Calculated properties

r2SCAN run on In2GaAs3 (Cm), neutral In-on-Ga antisite, 30-atom cell finished: mean outward relaxation of the nearest neighbours around the defect = 0.143 angstrom, largest displacement of a host atom = 0.151 angstrom
PBEsol run on CuInSnO₄ (#74), neutral In monovacancy (VIn), periodic cell with 28 atoms finished: mean outward relaxation of the nearest neighbours around the defect = 0.125 angstrom, largest displacement of a host atom = 0.252 angstrom
PBEsol run on MgCdSn2O6 (R3), neutral Sn vacancy (site 2 of 2), 40-atom cell finished: mean outward relaxation of the nearest neighbours around the defect = 0.249 angstrom, largest displacement of a host atom = 0.421 angstrom
PBE run on NiMoP₂ (#194), neutral Mo-on-P antisite (MoP), periodic cell with 32 atoms finished: mean outward relaxation of the nearest neighbours around the defect = 0.167 angstrom, largest displacement of a host atom = 0.258 angstrom
PBEsol run on Si₄CGe₃ (#160), neutral C-on-Si antisite (CSi) (site 2 of 4), periodic cell with 32 atoms finished: mean outward relaxation of the nearest neighbours around the defect = -0.264 angstrom, largest displacement of a host atom = 0.292 angstrom
PBEsol run on In₂Ga₄AlP₇ (#44), neutral P monovacancy (VP) (site 4 of 7), periodic cell with 28 atoms finished: mean outward relaxation of the nearest neighbours around the defect = -0.206 angstrom, largest displacement of a host atom = 0.950 angstrom
PBEsol run on ordered InP₀.₅As₀.₅ (#156), neutral In monovacancy (VIn) (next to 1 As and 3 P), periodic cell with 36 atoms finished: mean outward relaxation of the nearest neighbours around the defect = -0.265 angstrom, largest displacement of a host atom = 0.497 angstrom
r2SCAN run on yttrium orthoaluminate (#74), neutral O monovacancy (VO) (5-fold site), periodic cell with 40 atoms finished: mean outward relaxation of the nearest neighbours around the defect = 0.004 angstrom, largest displacement of a host atom = 0.049 angstrom
rev-vdW-DF2 run on GeSb₂S₄ (#160), neutral Ge-on-Sb antisite (GeSb) (site 2 of 2), periodic cell with 28 atoms finished: mean outward relaxation of the nearest neighbours around the defect = -0.033 angstrom, largest displacement of a host atom = 0.141 angstrom
r2SCAN run on In₂Ga₄P₃Sb₃ (#25), neutral Sb monovacancy (VSb) (site 2 of 2), periodic cell with 24 atoms finished: mean outward relaxation of the nearest neighbours around the defect = -0.306 angstrom, largest displacement of a host atom = 0.598 angstrom
PBEsol run on C49 HfSi2 (Cmcm), neutral Hf vacancy, 30-atom cell finished: mean outward relaxation of the nearest neighbours around the defect = -0.128 angstrom, largest displacement of a host atom = 0.219 angstrom
PBEsol run on HfTiNbN₃ (#107), neutral Nb-on-Ti antisite (NbTi), periodic cell with 30 atoms finished: mean outward relaxation of the nearest neighbours around the defect = 0.046 angstrom, largest displacement of a host atom = 0.077 angstrom
rVV10 run on SnBiSbTe4 (C2/m), neutral Bi vacancy, 42-atom cell finished: mean outward relaxation of the nearest neighbours around the defect = -0.063 angstrom, largest displacement of a host atom = 0.264 angstrom
r2SCAN run on Na₂NiO₂ (#71), neutral Ni monovacancy (VNi), periodic cell with 35 atoms finished: mean outward relaxation of the nearest neighbours around the defect = 0.285 angstrom, largest displacement of a host atom = 0.328 angstrom
PBEsol run on CaNi₂O₄ (#15), neutral Ni monovacancy (VNi), periodic cell with 28 atoms finished: mean outward relaxation of the nearest neighbours around the defect = 0.159 angstrom, largest displacement of a host atom = 1.339 angstrom
PBE run on Mo₂Ag₂Cu (#107), neutral Ag-on-Cu antisite (AgCu), periodic cell with 25 atoms finished: mean outward relaxation of the nearest neighbours around the defect = 0.057 angstrom, largest displacement of a host atom = 0.070 angstrom
PBE run on LiBC₅ (#38), neutral C monovacancy (VC) (site 1 of 3), periodic cell with 28 atoms finished: mean outward relaxation of the nearest neighbours around the defect = 0.083 angstrom, largest displacement of a host atom = 0.171 angstrom
PBE run on ordered ZnS₀.₈Se₀.₂ (#82), neutral Zn monovacancy (VZn) (next to 3 S and 1 Se), periodic cell with 30 atoms finished: mean outward relaxation of the nearest neighbours around the defect = -0.056 angstrom, largest displacement of a host atom = 0.118 angstrom
PBEsol run on Ge5SiN8 (F-43m), neutral N vacancy (next to 3 Ge and 1 Si), 28-atom cell finished: mean outward relaxation of the nearest neighbours around the defect = 0.019 angstrom, largest displacement of a host atom = 0.072 angstrom
PBE+D3(BJ) run on TaWMo₂Se₈ (#25), neutral Ta-on-Mo antisite (TaMo) (site 2 of 2), periodic cell with 24 atoms finished: mean outward relaxation of the nearest neighbours around the defect = 0.029 angstrom, largest displacement of a host atom = 0.032 angstrom
PBEsol run on AuInGa (F-43m), neutral Ga-on-Au antisite, 24-atom cell finished: mean outward relaxation of the nearest neighbours around the defect = 0.032 angstrom, largest displacement of a host atom = 0.060 angstrom
r2SCAN run on In3GaPSb3 (Amm2), neutral P vacancy, 32-atom cell finished: mean outward relaxation of the nearest neighbours around the defect = -0.242 angstrom, largest displacement of a host atom = 0.518 angstrom
PBEsol run on WPtPd (#44), neutral Pd-on-W antisite (PdW), (001) biaxial strain ε = -1.2% (indexed on the ordered crystal's axes), 27 atoms per cell finished: mean outward relaxation of the nearest neighbours around the defect = 0.021 angstrom, largest displacement of a host atom = 0.052 angstrom
PBEsol run on SnSiO4 (Cmmm), neutral Si vacancy, under +1.5% of biaxial strain in the (010) plane ({110} on the underlying tetragonal axes), 24-atom cell finished: mean outward relaxation of the nearest neighbours around the defect = 0.252 angstrom, largest displacement of a host atom = 0.409 angstrom